DFT results

MACE-MPA-0 (machine-learned potential) predicts that LaNaTi2O6 (P4/mmm) (remark: without LO-TO splitting) has a maximum zone-center phonon frequency (no LO-TO splitting) of 781 cm⁻¹.
MACE-MPA-0 (machine-learned potential) predicts that SnGe4Si (P3m1) (remark: without LO-TO splitting) has a maximum zone-center phonon frequency (no LO-TO splitting) of 346 cm⁻¹.
SevenNet-l3i5 (machine-learned potential) predicts that MnPt2Co9 (P-3m1) (remark: without LO-TO splitting) has a maximum zone-center phonon frequency (no LO-TO splitting) of 275 cm⁻¹.
PBEsol gives gallium tantalate (I4_1/amd) (in the AlTaO4 lattice) (remark: without LO-TO splitting) a maximum zone-center phonon frequency (no LO-TO splitting) of 987 cm⁻¹.